Relaxed structures from a DFT study of an Al vacancy near the interface of Si3N4 on the polar faces of Al0.25Ga0.75N

They can include metastable forms and reference structures, such as a clean host or a free molecule. Learned potentials proposed many of the starting structures, and made any amorphous part.

A periodic cell (Al19Ga55H21N146Si50, charge +3), relaxed in r2SCAN:
291
Lattice="11.4786 0 0 -0.4415 11.4701 0 -0.3003 -0.2072 23.7841" pbc="T T T"
H 7.273 10.309 0.008
N 10.204 1.186 0.463
N 0.061 6.602 0.582
N 9.174 4.389 0.672
N 6.093 5.014 0.738
N 6.995 1.963 0.785
N 3.83 2.693 0.807
N 0.741 3.501 0.816
N 10.571 9.66 0.813
N 4.299 11.052 0.769
N 8.297 7.359 0.912
N 5.235 8.036 0.864
N 2.113 8.815 0.933
N 1.637 0.374 0.99
N 7.47 10.411 0.994
Ga 2.566 4.096 1.065
N 3.116 5.78 1.057
Ga 8.754 2.478 1.192
Al 0.404 1.648 1.309
Ga 5.705 3.195 1.332
Ga 10.128 7.843 1.3
Al 9.251 10.951 1.276
Ga 6.537 0.256 1.391
Ga 3.37 0.858 1.385
Ga 10.932 4.864 1.361
Ga 7.828 5.562 1.424
Al 0.836 10.141 1.429
Al 4.821 6.27 1.504
Ga 1.783 6.975 1.467
Ga 6.972 8.622 1.521
Ga 3.911 9.301 1.485
N 0.384 1.753 3.247
N 8.818 2.506 3.229
N 9.252 10.937 3.209
N 5.691 3.334 3.316
N 10.96 4.852 3.291
N 5.047 6.408 3.299
N 10.101 7.85 3.277
N 0.874 10.03 3.345
N 6.531 0.212 3.353
N 3.499 0.936 3.354
N 7.863 5.537 3.356
N 6.971 8.663 3.439
N 3.896 9.307 3.423
N 1.771 6.999 3.608
Ga 1.695 0.422 3.911
Ga 10.079 1.208 3.933
Ga 7.051 1.999 3.901
Ga 9.156 4.275 3.942
Al 6.089 5.101 3.934
Ga 10.542 9.649 3.938
Ga 4.185 2.527 4.047
Ga 0.496 3.448 4.034
Ga 8.297 7.353 3.953
Al 5.243 8.063 3.978
Ga 7.472 10.448 3.951
Ga 4.379 11.095 4.026
Ga -0.177 6.599 4.052
Al 2.178 8.885 4.072
N 2.376 5.876 4.229
N 2.551 5.915 5.495
N 6.113 5.048 5.837
N 1.685 0.492 5.875
N 10.093 1.245 5.878
N 6.978 1.981 5.876
N 3.889 2.787 5.881
N 0.747 3.56 5.896
N 9.254 4.302 5.887
N 8.303 7.381 5.896
N 5.175 8.167 5.878
N 2.15 8.926 5.938
N 10.521 9.677 5.884
N 7.419 10.492 5.907
N -0.118 6.594 5.966
N 4.364 11.155 5.973
Al 6.545 0.238 6.538
Ga 8.754 2.506 6.525
Ga 2.535 4.026 6.47
Ga 7.911 5.572 6.504
Al 1.573 7.252 6.524
Ga 6.992 8.701 6.512
Ga 3.435 0.957 6.582
Ga 0.364 1.724 6.586
Ga 5.694 3.284 6.556
Al 10.947 4.832 6.561
Ga 5.065 6.428 6.582
Ga 10.044 7.929 6.567
Al 3.887 9.401 6.559
Ga 0.796 10.201 6.584
Ga 9.198 10.941 6.561
N 6.531 0.234 8.429
N 8.751 2.516 8.45
N 2.61 4.044 8.402
N 10.986 4.804 8.423
N 7.821 5.568 8.425
N 1.716 7.115 8.361
N 6.938 8.645 8.443
N 3.918 9.354 8.426
N 3.414 1.028 8.514
N 0.414 1.722 8.524
N 5.625 3.3 8.48
N 4.826 6.337 8.456
N 10.093 7.935 8.487
N 0.834 10.214 8.533
N 9.207 10.934 8.496
Ga 8.303 7.377 9.043
Ga 10.077 1.25 9.136
Ga 6.979 2.006 9.114
Al 3.894 2.78 9.103
Ga 0.836 3.537 9.144
Ga 9.19 4.319 9.055
Al 6.116 5.033 9.079
Ga 3.005 5.838 9.087
Ga -0.059 6.62 9.052
Al 5.219 8.135 9.063
Ga 2.15 8.888 9.142
Ga 7.424 10.431 9.109
Ga 4.31 11.161 9.092
Al 1.711 0.472 9.194
Ga 10.547 9.717 9.231
N 6.125 5.01 10.947
N 8.338 7.388 10.935
N 5.207 8.097 10.926
N 3.894 2.783 10.986
N 9.19 4.321 10.959
N 2.964 5.85 11.015
N -0.018 6.651 10.953
N 4.257 11.066 11.013
N 1.68 0.463 11.095
N 10.065 1.306 11.061
N 7.033 1.994 11.064
N 0.823 3.507 11.118
N 2.179 8.815 11.084
N 7.428 10.422 11.053
N 10.553 9.766 11.225
Ga 10.964 4.875 11.547
Ga 6.462 0.179 11.61
Al 8.782 2.587 11.599
Ga 7.857 5.629 11.61
Ga 4.78 6.281 11.575
Ga 10.096 7.91 11.626
Ga 6.984 8.608 11.589
Al 3.927 9.282 11.637
Ga 3.464 0.984 11.727
Al 0.35 1.716 11.668
Ga 5.661 3.235 11.653
Al 1.669 7.079 11.688
Ga 2.604 4.067 11.799
Ga 9.125 11.037 11.796
Ga 0.942 10.125 11.899
H 0.23 1.516 13.238
H 3.673 1.134 13.29
N 6.097 0.013 13.431
N 8.941 2.944 13.396
N 10.797 5.195 13.46
N 8.075 5.768 13.511
N 5.006 6.111 13.457
N 1.4 7.146 13.549
N 9.998 7.812 13.506
N 6.984 8.28 13.46
N 4.063 8.696 13.564
N 5.583 3.14 13.725
N 2.96 4.273 13.659
N 9.031 -0.01 13.805
N 1.579 9.828 13.814
H 6.557 3.392 13.938
H -0.014 4.526 13.886
Si 9.149 4.563 13.954
Si 8.401 7.413 14.022
H 4.262 9.626 13.972
Si -0.206 6.835 14.129
Si 5.492 7.617 14.056
Si 4.563 4.654 14.222
H 0.449 2.644 14.303
Si 2.388 8.337 14.326
H 9.33 10.966 14.364
Si 5.624 1.343 14.474
Si 6.964 11.174 14.493
Si 8.847 1.72 14.579
N 0.557 3.388 15.005
Si 2.18 3.889 15.126
Si 0.9 10.6 15.112
N 7.273 1.376 15.159
N 1.53 0.802 15.377
N 10.673 10.64 15.531
N 9.21 4.315 15.617
N 3.383 2.73 15.708
N 8.473 7.847 15.723
N 4.667 0.456 15.774
N 10.104 1.83 15.775
N 5.694 7.641 15.763
N 6.593 10.162 15.79
N -0.372 6.781 15.877
Si 10.626 3.451 16.037
N 4.721 4.827 15.951
N 2.812 8.036 16.01
Si -0.094 0.799 16.139
Si 3.03 1.169 16.143
H 9.045 5.103 16.229
N 1.961 5.242 16.252
Si 7.042 8.575 16.302
N 1.289 10.014 16.749
Si 4.553 3.332 16.845
Si 9.815 7.573 16.756
Si 4.376 7.917 16.756
Si 5.274 10.848 16.78
H 6.442 2.059 16.933
Si 0.511 5.738 17.011
Si 3.452 5.38 17.058
Si -0.363 10.184 17.15
N 4.25 9.564 17.394
N 11.086 4.197 17.481
Si 2.513 9.157 17.451
N 5.712 2.354 17.589
H 6.813 6.035 17.705
N 2.606 1.337 17.794
N 10.313 8.9 17.801
N -0.138 0.301 17.863
N 9.408 6.42 17.948
N 6.874 0.102 18.031
N 4.058 6.689 17.959
N 7.093 8.747 18.013
N 3.507 3.99 18.064
H 2.034 0.603 18.185
H 8.768 2.125 18.47
N 0.616 6.724 18.456
Si 7.938 5.979 18.652
Si 7.386 10.338 18.735
Si 2.672 2.719 18.79
Si 10.072 3.868 18.913
Si 5.947 1.253 19.003
N 9.643 2.188 18.988
N 8.365 4.413 19.198
Si 10.574 6.493 19.229
N 2.114 8.832 19.192
Si 10.36 0.664 19.262
N 8.988 10.648 19.369
Si 10.125 9.277 19.501
Si 6.512 8.103 19.571
Si 4.282 6.265 19.674
N 4.996 -0.078 19.809
N 1.292 3.01 19.823
Si 1.619 7.253 19.793
N 3.782 2.298 20.015
N 5.434 4.891 20.03
N 10.933 4.962 19.954
N 2.572 5.841 20.143
N 7.512 6.847 20.114
N 4.904 7.905 20.13
N 6.398 2.46 20.235
N 9.921 7.751 20.185
N 6.648 9.733 20.176
Si 7.114 4.028 20.279
N 2.149 0.293 20.362
Si 1.722 10.038 20.434
Si 1.139 4.643 20.457
N -0.02 9.864 20.471
Si 3.781 0.719 20.632
Si 4.897 3.356 20.596
Si 4.794 9.71 20.646
Si 1.131 1.569 20.885
N 10.99 0.919 20.992
H -0.38 10.676 20.985
Si 8.706 7.368 21.324
N 0.727 7.358 21.445
H 0.181 8.221 21.397
N 3.145 9.847 21.53
Si 7.269 10.069 21.767
N 8.365 0.266 22.005
N 7.353 4.312 22.026
N 0.795 4.806 22.199
N 9.565 6.024 22.247
N 8.223 8.734 22.198
H 7.55 0.829 22.272
N 4.082 0.903 22.325
Si 9.803 1.231 22.326
N 4.511 3.632 22.267
N 5.542 10.119 22.268
N 1.656 2.259 22.398
N 10.095 3.017 22.368
H 5.464 6.144 22.382
Si -0.144 6.228 22.491
Si 8.955 4.402 22.671
Si 3.438 2.373 22.835
Si 0.334 3.314 22.841
Si 5.77 4.753 22.761
Si 4.054 10.784 22.788
H 4.965 7.917 23.629
H 10.23 9.434 23.57
H 7.937 7.326 23.684
H 1.852 8.518 23.693

A periodic cell (Al19Ga55H21N146Si50, charge +3), relaxed in r2SCAN:
291
Lattice="11.4786 0 0 -0.4415 11.4701 0 -0.3003 -0.2072 23.7841" pbc="T T T"
H 7.295 10.367 0.009
N 0.008 6.654 0.448
N 10.207 1.228 0.475
N 9.169 4.431 0.675
Ga 1.856 7.101 0.657
N 2.158 8.981 0.694
N 6.983 2.02 0.791
N 6.083 5.055 0.751
N 10.573 9.705 0.788
N 4.308 11.131 0.784
N 3.789 2.8 0.878
N 0.766 3.574 0.859
N 8.301 7.389 0.907
N 5.253 8.095 0.851
N 1.649 0.448 0.987
N 3.112 5.891 0.999
N 7.482 10.459 0.998
Ga 8.746 2.513 1.207
Al 0.407 1.712 1.327
Ga 10.133 7.884 1.253
Al 9.26 10.997 1.286
Ga 6.549 0.309 1.396
Ga 3.377 0.945 1.427
Ga 5.682 3.235 1.379
Ga 10.938 4.902 1.35
Ga 7.819 5.589 1.428
Ga 3.933 9.366 1.441
Al 0.842 10.209 1.356
Ga 2.556 4.205 1.499
Al 4.816 6.336 1.489
Ga 6.99 8.667 1.512
N 8.802 2.495 3.235
N 10.128 7.851 3.242
N 9.266 10.938 3.214
N 0.369 1.77 3.259
N 10.97 4.821 3.281
N 5.059 6.41 3.287
N 0.876 10.05 3.281
N 6.556 0.228 3.354
N 3.5 1.005 3.39
N 5.666 3.34 3.355
N 7.881 5.534 3.359
N 6.981 8.672 3.43
N 3.929 9.349 3.378
N 2.566 4.214 3.605
Ga 1.695 0.49 3.896
Ga 10.095 1.227 3.937
Ga 7.008 2.026 3.918
Ga 9.168 4.24 3.938
Al 6.1 5.091 3.929
Ga 8.276 7.348 3.944
Ga 10.552 9.651 3.922
Ga 0.707 3.481 4.016
Al 5.249 8.062 3.965
Ga 7.484 10.459 3.952
Ga 4.4 11.203 4.02
Ga 3.975 2.767 4.052
Ga 11.12 6.502 4.073
Al 2.263 9.2 4.084
N 2.488 5.461 4.228
N 2.661 5.562 5.501
N 6.131 5.002 5.836
N 1.704 0.415 5.87
N 10.097 1.196 5.882
N 6.996 1.941 5.892
N 0.744 3.475 5.935
N 9.27 4.266 5.886
N -0.064 6.533 5.922
N 8.337 7.343 5.886
N 5.2 8.114 5.865
N 2.182 8.806 5.862
N 10.542 9.629 5.865
N 7.433 10.451 5.907
N 3.931 2.681 5.961
N 4.381 11.087 5.965
Al 1.668 7.083 6.431
Al 6.56 0.198 6.54
Ga 8.765 2.464 6.527
Ga 7.923 5.528 6.498
Ga 7.014 8.66 6.505
Al 3.93 9.338 6.548
Ga 3.468 0.895 6.588
Ga 0.366 1.662 6.586
Ga 5.699 3.225 6.569
Ga 2.549 3.852 6.565
Al 10.974 4.74 6.564
Ga 5.076 6.369 6.574
Ga 10.08 7.886 6.56
Ga 0.803 10.131 6.58
Ga 9.21 10.9 6.555
N 1.749 7.041 8.296
N 6.54 0.191 8.432
N 10.999 4.76 8.425
N 7.833 5.528 8.421
N 4.837 6.288 8.45
N 6.951 8.602 8.435
N 3.927 9.3 8.408
N 3.426 0.965 8.528
N 0.424 1.661 8.531
N 8.766 2.475 8.455
N 5.641 3.257 8.502
N 2.617 3.968 8.474
N 10.116 7.883 8.472
N 0.854 10.15 8.516
N 9.22 10.886 8.492
Ga -0.028 6.571 9.033
Ga 8.318 7.333 9.034
Ga 10.088 1.205 9.138
Ga 6.992 1.967 9.12
Al 3.914 2.716 9.13
Ga 9.201 4.282 9.054
Al 6.128 4.989 9.081
Ga 3.021 5.776 9.088
Al 5.232 8.084 9.054
Ga 2.164 8.816 9.117
Ga 7.434 10.39 9.106
Ga 4.32 11.11 9.095
Al 1.725 0.417 9.194
Ga 0.838 3.477 9.167
Ga 10.56 9.671 9.222
N -0.004 6.62 10.938
N 8.346 7.361 10.924
N 5.213 8.063 10.915
N 3.906 2.738 11.01
N 9.197 4.296 10.959
N 6.131 4.981 10.952
N 2.971 5.816 11.015
N 4.265 11.024 11.016
N 1.684 0.423 11.095
N 10.07 1.274 11.065
N 7.043 1.963 11.072
N 0.822 3.469 11.138
N 2.183 8.774 11.065
N 7.432 10.393 11.052
N 10.559 9.733 11.211
Ga 10.97 4.847 11.548
Ga 6.466 0.15 11.614
Al 8.79 2.562 11.602
Ga 7.862 5.604 11.607
Ga 4.786 6.252 11.574
Ga 10.103 7.879 11.613
Ga 6.987 8.579 11.579
Al 3.929 9.244 11.624
Ga 3.467 0.94 11.738
Al 0.354 1.676 11.677
Ga 5.671 3.205 11.662
Al 1.677 7.045 11.688
Ga 2.61 4.031 11.802
Ga 9.129 11.008 11.795
Ga 0.945 10.089 11.89
H 0.232 1.479 13.249
H 3.651 1.093 13.3
N 6.093 0.018 13.437
N 8.947 2.94 13.396
N 10.795 5.194 13.459
N 8.073 5.764 13.508
N 5.006 6.105 13.458
N 1.395 7.143 13.547
N 9.992 7.809 13.495
N 6.977 8.274 13.453
N 4.056 8.688 13.555
N 5.578 3.138 13.737
N 2.951 4.275 13.66
N 9.028 -0.013 13.808
N 1.567 9.822 13.811
H -0.017 4.527 13.889
H 6.55 3.396 13.953
Si 9.148 4.56 13.951
Si 8.393 7.412 14.017
H 4.257 9.622 13.952
Si -0.213 6.836 14.124
Si 5.486 7.614 14.053
Si 4.553 4.654 14.226
H 0.444 2.646 14.315
Si 2.38 8.337 14.324
H 9.326 10.966 14.372
Si 5.627 1.349 14.481
Si 6.961 11.181 14.496
Si 8.848 1.721 14.582
N 0.549 3.393 15.014
Si 2.17 3.901 15.129
Si 0.893 10.606 15.108
N 7.274 1.383 15.163
N 1.529 0.807 15.379
N 10.667 10.653 15.531
N 9.201 4.32 15.617
N 3.371 2.747 15.715
N 8.461 7.865 15.715
N 4.662 0.475 15.779
N 10.099 1.839 15.781
N 5.684 7.657 15.761
N 6.585 10.18 15.797
N -0.387 6.797 15.872
Si 10.616 3.46 16.045
N 4.707 4.845 15.953
N 2.805 8.052 16.009
Si -0.095 0.811 16.14
Si 3.024 1.184 16.148
H 9.033 5.113 16.221
N 1.947 5.262 16.247
Si 7.031 8.593 16.301
Si 9.8 7.593 16.749
N 1.277 10.023 16.748
Si 4.367 7.937 16.753
Si 5.264 10.869 16.785
H 6.427 2.082 16.947
Si 4.536 3.355 16.851
Si 0.497 5.758 17.006
Si 3.438 5.404 17.057
Si -0.372 10.2 17.151
N 4.239 9.583 17.395
N 11.072 4.22 17.484
Si 2.506 9.178 17.454
N 5.694 2.38 17.598
H 6.795 6.043 17.683
N 2.593 1.356 17.799
N 10.293 8.921 17.801
N -0.146 0.317 17.867
N 9.384 6.442 17.939
N 6.84 0.128 18.043
N 4.046 6.713 17.961
N 7.072 8.776 18.013
N 3.485 4.017 18.064
H 2.022 0.624 18.193
N 0.597 6.76 18.444
H 8.747 2.151 18.491
Si 7.91 5.999 18.641
Si 7.364 10.369 18.738
Si 2.657 2.743 18.791
Si 10.053 3.898 18.916
Si 5.91 1.284 19.018
N 9.633 2.216 18.988
N 8.345 4.441 19.207
Si 10.551 6.528 19.213
N 2.1 8.869 19.201
Si 10.351 0.691 19.267
N 8.969 10.678 19.37
Si 10.104 9.307 19.501
Si 6.475 8.141 19.566
Si 4.263 6.294 19.679
N 4.962 -0.042 19.84
N 1.278 3.039 19.825
Si 1.6 7.285 19.778
N 10.921 5.002 19.946
N 3.773 2.332 20.008
N 5.412 4.92 20.036
N 2.551 5.875 20.139
N 7.471 6.877 20.091
N 4.872 7.943 20.139
N 6.373 2.487 20.247
N 9.89 7.778 20.18
N 6.622 9.768 20.178
Si 7.089 4.053 20.287
N 2.129 0.336 20.385
Si 1.705 10.084 20.442
Si 1.126 4.668 20.45
N -0.038 9.894 20.475
Si 4.872 3.39 20.62
Si 3.757 0.774 20.668
Si 4.768 9.754 20.666
Si 1.112 1.615 20.908
N 10.976 0.952 20.999
H -0.4 10.71 20.984
Si 8.652 7.393 21.299
N 0.693 7.385 21.435
H 0.177 8.269 21.402
N 3.121 9.896 21.563
Si 7.251 10.109 21.767
N 8.362 0.299 22.019
N 7.32 4.317 22.036
N 0.761 4.853 22.179
N 9.481 6.027 22.186
N 8.189 8.756 22.189
H 7.548 0.861 22.295
Si 9.803 1.272 22.343
N 4.475 3.685 22.283
N 5.525 10.175 22.277
N 4.045 0.983 22.362
N 1.64 2.313 22.415
N 10.1 3.055 22.392
Si -0.258 6.23 22.381
H 5.47 6.179 22.391
Si 8.922 4.407 22.671
Si 5.749 4.782 22.779
Si 4.05 10.87 22.805
Si 3.391 2.461 22.91
Si 0.357 3.376 22.893
H 1.989 8.992 23.478
H 10.206 9.481 23.547
H 4.996 7.967 23.616
H 7.925 7.341 23.678

A periodic cell (Al19Ga55H21N146Si50, charge +4, net moment 1 μB), relaxed in r2SCAN:
291
Lattice="11.4786 0 0 -0.4415 11.4701 0 -0.3003 -0.2072 23.7841" pbc="T T T"
H 7.262 10.277 0.014
N 10.2 1.165 0.46
N 0.081 6.59 0.595
N 9.186 4.377 0.687
N 6.113 4.987 0.742
N 6.993 1.95 0.772
N 3.833 2.668 0.849
N 10.567 9.636 0.825
N 4.3 11.033 0.77
N 1.637 0.345 0.943
N 0.761 3.472 0.863
N 8.306 7.337 0.939
N 5.234 8.014 0.851
N 2.123 8.776 0.939
N 7.464 10.39 0.996
Ga 8.744 2.461 1.228
N 3.117 5.652 1.184
Al 0.402 1.614 1.33
Ga 10.14 7.824 1.34
Al 9.247 10.932 1.297
Ga 6.538 0.248 1.407
Ga 3.362 0.833 1.411
Ga 5.693 3.161 1.367
Ga 10.956 4.822 1.402
Al 4.832 6.238 1.442
Al 0.838 10.121 1.428
Ga 7.843 5.536 1.452
Ga 1.82 6.932 1.499
Ga 6.974 8.604 1.535
Ga 3.914 9.289 1.496
Ga 2.565 3.934 1.673
N 0.35 1.705 3.25
N 8.783 2.495 3.239
N 9.234 10.921 3.219
N 5.621 3.316 3.33
N 11.019 4.815 3.315
N 5.106 6.414 3.256
N 10.118 7.818 3.3
N 0.86 10.012 3.337
N 6.523 0.198 3.356
N 3.478 0.91 3.364
N 7.868 5.508 3.374
N 6.967 8.631 3.446
N 3.892 9.306 3.427
N 1.82 6.999 3.652
Ga 1.673 0.409 3.904
Ga 10.085 1.221 3.932
Ga 6.985 2 3.913
Ga 3.884 2.705 3.923
Ga 0.867 3.463 3.886
Al 6.103 5.036 3.946
Ga 10.533 9.637 3.942
Ga 9.221 4.243 3.95
Ga 8.31 7.327 3.967
Al 5.235 8.098 3.997
Ga 7.464 10.441 3.958
Ga 4.357 11.133 4.03
Ga -0.139 6.56 4.07
Al 2.169 8.906 4.078
N 2.626 6.02 4.269
N 2.692 6.013 5.567
N 0.783 3.574 5.848
N 6.088 5.039 5.835
N 1.675 0.484 5.873
N 10.084 1.24 5.882
N 6.967 1.969 5.883
N 3.868 2.786 5.857
N 9.248 4.294 5.894
N 8.294 7.366 5.904
N 5.154 8.146 5.882
N 2.136 8.926 5.944
N 10.511 9.665 5.888
N 7.406 10.471 5.912
N -0.115 6.583 5.981
N 4.356 11.146 5.979
Al 6.535 0.226 6.53
Ga 3.432 0.967 6.546
Ga 0.364 1.748 6.539
Ga 8.743 2.498 6.511
Ga 5.657 3.258 6.517
Ga 2.537 3.995 6.501
Al 10.963 4.803 6.526
Ga 7.886 5.556 6.493
Ga 4.937 6.379 6.532
Al 1.563 7.246 6.533
Ga 6.972 8.674 6.506
Ga 9.19 10.936 6.548
Ga 10.039 7.912 6.56
Al 3.875 9.398 6.554
Ga 0.783 10.204 6.577
N 6.522 0.224 8.428
N 8.741 2.508 8.446
N 2.602 4.037 8.433
N 10.98 4.792 8.41
N 7.808 5.558 8.422
N 4.799 6.324 8.442
N 1.704 7.111 8.378
N 6.925 8.633 8.442
N 3.907 9.345 8.426
N 3.405 1.022 8.503
N 0.406 1.72 8.506
N 5.611 3.29 8.467
N 10.081 7.923 8.486
N 0.824 10.209 8.534
N 9.197 10.927 8.492
Ga 9.181 4.311 9.028
Al 6.097 5.027 9.046
Ga -0.072 6.607 9.036
Ga 8.291 7.366 9.025
Al 5.206 8.117 9.04
Ga 10.074 1.246 9.109
Ga 6.969 2.001 9.086
Al 3.889 2.766 9.087
Ga 0.82 3.526 9.125
Ga 2.995 5.833 9.084
Ga 2.137 8.885 9.128
Ga 7.415 10.42 9.086
Ga 4.298 11.155 9.069
Al 1.701 0.472 9.17
Ga 10.536 9.708 9.207
N 9.181 4.316 10.946
N 6.112 5.007 10.936
N -0.03 6.646 10.949
N 8.327 7.383 10.927
N 5.197 8.085 10.918
N 3.89 2.77 10.989
N 2.957 5.838 11.036
N 7.421 10.414 11.041
N 4.25 11.057 11.003
N 1.673 0.462 11.091
N 10.062 1.303 11.05
N 7.026 1.986 11.055
N 0.815 3.504 11.12
N 2.168 8.807 11.083
N 10.544 9.758 11.213
Ga 10.949 4.872 11.523
Ga 6.457 0.169 11.581
Al 8.776 2.581 11.576
Ga 5.663 3.23 11.612
Ga 7.852 5.623 11.581
Ga 4.778 6.277 11.555
Ga 10.083 7.907 11.603
Ga 6.975 8.603 11.567
Al 3.917 9.274 11.61
Ga 3.46 0.963 11.71
Al 0.34 1.713 11.655
Ga 2.6 4.046 11.738
Al 1.654 7.075 11.672
Ga 9.121 11.031 11.757
Ga 0.926 10.12 11.863
H 0.228 1.556 13.238
H 3.695 1.136 13.281
N 6.105 0.002 13.414
N 8.926 2.944 13.385
N 10.772 5.199 13.447
N 8.049 5.767 13.501
N 4.981 6.113 13.462
N 9.985 7.812 13.496
N 6.971 8.283 13.454
N 1.403 7.115 13.555
N 4.051 8.692 13.559
N 5.591 3.138 13.738
N 2.995 4.247 13.691
N 9.035 -0.009 13.793
N 1.557 9.807 13.807
H 6.578 3.373 13.915
H -0.042 4.529 13.861
Si 9.127 4.563 13.935
Si 8.387 7.411 14.008
H 4.248 9.628 13.953
Si -0.225 6.832 14.112
Si 5.481 7.634 14.051
Si 4.634 4.652 14.246
H 0.445 2.678 14.291
Si 2.38 8.333 14.319
H 9.335 10.965 14.342
Si 5.649 1.334 14.44
Si 6.973 11.166 14.472
Si 8.849 1.713 14.559
N 0.539 3.416 15.006
N 7.276 1.37 15.148
Si 0.89 10.6 15.094
Si 2.132 3.944 15.169
N 1.529 0.808 15.354
N 10.667 10.654 15.527
N 9.187 4.327 15.608
N 4.663 0.5 15.75
N 3.332 2.791 15.717
N 8.465 7.844 15.722
N 10.099 1.845 15.768
N 5.691 7.649 15.761
N 6.589 10.173 15.783
N -0.383 6.791 15.868
Si 10.598 3.469 16.035
N 4.747 4.842 15.965
N 2.809 8.042 16.011
Si -0.099 0.814 16.125
Si 3.028 1.179 16.105
H 9.017 5.128 16.2
N 1.964 5.286 16.257
Si 7.039 8.588 16.294
Si 9.811 7.586 16.748
N 1.284 10.028 16.737
Si 4.376 7.941 16.752
Si 5.275 10.877 16.765
H 6.447 2.075 16.934
Si 4.573 3.362 16.858
Si 0.496 5.761 17
Si 3.462 5.413 17.065
Si -0.362 10.205 17.141
Si 2.513 9.18 17.436
N 4.245 9.594 17.371
N 11.08 4.219 17.473
N 5.709 2.366 17.583
H 6.82 6.064 17.732
N 2.6 1.369 17.758
N 10.31 8.917 17.796
N -0.128 0.32 17.86
N 6.852 0.126 18.025
N 3.5 4.007 18.048
N 9.426 6.457 17.978
N 4.067 6.712 17.965
N 7.102 8.774 18.008
H 1.949 0.67 18.096
N 0.623 6.742 18.44
H 8.776 2.136 18.477
Si 7.958 5.981 18.659
Si 7.377 10.375 18.727
Si 2.685 2.726 18.793
Si 10.087 3.875 18.918
Si 5.914 1.269 19.016
N 9.656 2.204 18.983
N 8.383 4.426 19.207
Si 10.613 6.476 19.238
N 2.118 8.852 19.178
Si 10.379 0.691 19.278
N 8.988 10.678 19.352
Si 10.116 9.331 19.469
Si 6.534 8.152 19.566
Si 4.309 6.278 19.684
N 4.988 -0.081 19.816
N 1.326 3.023 19.837
Si 1.636 7.267 19.756
N 3.85 2.287 19.95
N 5.458 4.902 20.02
N 10.957 4.961 19.96
N 7.591 6.919 20.11
N 4.94 7.91 20.134
N 6.419 2.459 20.235
N 2.587 5.872 20.15
N 9.909 7.766 20.191
N 6.666 9.767 20.177
N 2.15 0.311 20.349
Si 7.145 4.007 20.296
Si 1.738 10.059 20.427
Si 1.16 4.645 20.494
N -0.027 9.862 20.461
Si 3.785 0.734 20.647
Si 4.915 3.363 20.611
Si 4.8 9.735 20.658
Si 1.138 1.583 20.913
N 11 0.921 20.997
H -0.396 10.658 21.005
N 0.622 7.347 21.365
Si 8.709 7.377 21.413
H 0.183 8.268 21.398
N 3.143 9.851 21.528
Si 7.271 10.114 21.78
N 8.372 0.295 21.999
N 7.378 4.31 22.026
N 0.813 4.83 22.217
N 8.235 8.772 22.207
N 4.072 0.926 22.331
H 7.565 0.851 22.309
N 4.511 3.636 22.266
N 9.567 6.03 22.264
N 5.54 10.139 22.261
Si 9.819 1.245 22.372
N 1.68 2.279 22.402
N 10.142 3.03 22.387
H 5.495 6.124 22.388
Si -0.152 6.217 22.543
Si 8.977 4.379 22.703
Si 5.789 4.73 22.781
Si 4.051 10.806 22.807
Si 3.424 2.399 22.905
Si 0.401 3.335 22.919
H 4.974 7.926 23.62
H 10.212 9.411 23.585
H 7.939 7.28 23.714
H 1.869 8.494 23.701
